When Cd3Zn3SeTe5 in P3m1 is calculated with r2SCAN+rVV10 (remark: doubtful: it includes the strain energy of another functional's geometry), the E_f is -0.5 eV atom⁻¹.

We ran PET-OMat-S (machine-learned potential) on SrMg2Zn2 in I4/mmm and found that its E_f is -0.2 eV atom⁻¹.

We ran SevenNet-l3i5 (machine-learned potential) on manganese carbodiimide (MnCN2) in P6_3/mmc (remark: not the ground state) and found that its elastic tensor component C44 is 2.87 GPa and its Voigt-Reuss-Hill Poisson ratio ν_VRH is 0.387.

We ran PBEsol+D3(BJ) on Sr6SnO8 in Fm-3m and found that its calculated minimum direct band gap is 2.651 eV.

We ran PET-OMat-S (machine-learned potential) on NiAgIr6 in P4/mmm (remark: without LO-TO splitting) and found that its highest-frequency Γ mode without LO–TO splitting is 207 cm⁻¹.

We ran PBEsol+DMFT on Zr2CrMnCo2 in Cmcm (biaxially strained by +1.5% in the (100) plane) and found that its maximum long-time d-shell magnetic moment in the paramagnetic phase is 1.177 μB, its largest instantaneous d-shell magnetic moment is 2.328 μB and its quasi-particle mass in units of the bare band mass is 1.728.

When Cs2GeClBr3 in Immm is calculated with PET-OMAD-S (machine-learned potential) (remark: without LO-TO splitting), the highest-frequency Γ mode without LO–TO splitting is 122 cm⁻¹.

We ran PBEsol on Sc4RuAu2Ga in R-3m and found that its E_f is -0.7 eV atom⁻¹.